DFT results

Calculations on a surface Al atom (bonded to 3 O, and to N of the adsorbate; 0.3 Å above the adsorbate-free surface's top heavy atom) beside intact adsorbed pyridine on bare alpha-Al2O3 (0001) (coverage 0.73 per nm²) with PBEsol ΔSCF on r²SCAN+rVV10 geometries (remark: its calibration, in a metal, may not carry over) yield a core-level Al 2p3/2 binding energy (from the vacuum level of the adsorbate-free surface, calibrated to one measured line) of 78.08 eV. Calculations on a surface Al atom (bonded to 3 N, and to Cl of the adsorbate; level with the adsorbate-free surface's top heavy atom; one of 2 alike) beside intact adsorbed AlCl3 on clean (10-10)-oriented AlN surface (coverage 1.08 per nm²) with r²SCAN ΔSCF on r²SCAN+rVV10 geometries (remark: its lab check passed, but had no case like this; its calibration, in a metal, may not carry over; at best metastable, as a reacted form is lower) yield a core-level Al 2p3/2 binding energy (from the vacuum level of the adsorbate-free surface, calibrated to one measured line) of 78.03 eV. With PBEsol ΔSCF on r²SCAN+rVV10 geometries, we obtain for a surface Al atom (bonded to 6 Ru and 4 Al, and to Cl of the adsorbate; level with the adsorbate-free surface's top heavy atom) beside reacted SiH3Cl (split into SiH (on Ru), 2 × H (on Ru) and Cl (on Al and Ru)) on clean (110)-oriented RuAl surface (coverage 1.00 per nm²) (remark: its lab check passed, but had no case like this; its calibration, in a metal, may not carry over; other products may be lower) a core-level Al 2p3/2 binding energy (from the Fermi level, calibrated to one measured line) of 72.64 eV. With PBEsol ΔSCF on r²SCAN+rVV10 geometries, we obtain for a surface Al atom (bonded to 7 Al, and to Si of the adsorbate; 0.3 Å above the adsorbate-free surface's top heavy atom) beside the adsorbed product of the step SiMe3(NMe2) → SiMe3* + NMe2* on bare Al(111) (coverage 0.91 per nm²) (remark: its lab check passed, but had no case like this; the product may have lower forms) a core-level Al 2p3/2 binding energy (from the Fermi level, calibrated to one measured line) of 72.52 eV and a core-level Al 2p3/2 binding-energy shift (relative to the substrate's own line) of -0.12 eV. With PBEsol ΔSCF on r²SCAN+rVV10 geometries, we obtain for an Al atom (bonded to 3 Cl, and to Ni of the surface) of intact adsorbed AlCl3 on bare NiAl(110) (coverage 1.08 per nm²) (remark: its lab check passed, but had no case like this; its calibration, in a metal, may not carry over) a core-level Al 2p3/2 binding energy (from the Fermi level, calibrated to one measured line) of 73.82 eV. Calculations on an Al atom (in C2H7AlN; bonded to N and C, and to 3 N of the surface) of the adsorbed product of the step N-AlEt2* + NH3 → N-AlEt(NH2)* + C2H6 (earlier: AlEt3 monomer binds at N-H and loses Et as C2H6) on β-Si3N4(0001) (6.0 NH2/nm², 6.0 NH/nm²) (coverage 0.67 per nm²) with HSE06 ΔSCF on r²SCAN+rVV10 geometries (remark: its lab check passed, but had no case like this; its calibration, in a metal, may not carry over; the product may have lower forms) yield a core-level Al 2p3/2 binding energy (from the vacuum level of the adsorbate-free surface, calibrated to one measured line) of 76.90 eV.